Crystal, System, Theory, Remark, Log10 of the uptake rate on Cu(100) over that on SiO2 (150 °C), Log10 of the uptake rate on Cu(100) over that on SiO2 (250 °C), Log10 of the uptake rate on Cu(100) over that on SiO2 (350 °C)
clean (100) surface of copper in comparison with amorphous SiO2 bearing 4.1 OH per square nanometer, "initial uptake of tetrakis(ethylmethylamido)hafnium with no inhibitor, precursor pressure of 10 Pa", transition-state theory on r2SCAN+rVV10 (no better than guessing on published processes), "this method missed its lab check on sticking probabilities; first steps on ideal surfaces, not a film's selectivity; one patch of a glass that a learned potential made; the slab has a lower form; this approach missed its lab check on selectivity; uptake on SiO2 may be too high", 0.0, 0.0, -0.5